Simulation summary

1. In3Al5P6Sb2 [R3m]: PBEsol lowest optical-branch frequency at the BZ center (negative for an imaginary mode) 23.91 1/cm
2. PbRuTeO6 [P312, No. 149], +2% biaxial strain in the (0001) plane: SevenNet-0 (machine-learned potential) lowest optical-branch frequency at the BZ center (negative for an imaginary mode) 68.09 1/cm
3. Zn2Hg4Se3S3 [P1, No. 1], on the lattice of Cd2Hg4Se3S3: PBEsol lowest optical-branch frequency at the BZ center (negative for an imaginary mode) 28.80 1/cm
4. La2CoSn [R3m, No. 160], -0.8% biaxial strain in the (11-20) plane: PBEsol lowest optical-branch frequency at the BZ center (negative for an imaginary mode) 81.30 1/cm